Simulation summary

DFT-PBEsol run on ordered Si₀.₅Sn₀.₅ [R3m], (0001) plane strained biaxially by -1% (remark: doubtful) finished: strain energy = 1.908 meV atom⁻¹
MACE-MPA-0 (machine-learned potential) run on ordered Mg₀.₂Zn₀.₈S [R3m], (0001) plane strained biaxially by +0.5% finished: strain energy = 0.435 meV atom⁻¹, mean biaxial stress (tension positive) = 0.664 GPa
DFT-PBEsol run on TiZrHfN₃ [P3m1], (0001) plane strained biaxially by -3% finished: strain energy = 30.46 meV atom⁻¹, mean biaxial stress (tension positive) = -15.61 GPa
MACE-MPA-0 (machine-learned potential) run on Ni₂CoFe [Cm], (001) plane strained biaxially by +1% finished: strain energy = 2.007 meV atom⁻¹, mean biaxial stress (tension positive) = 2.811 GPa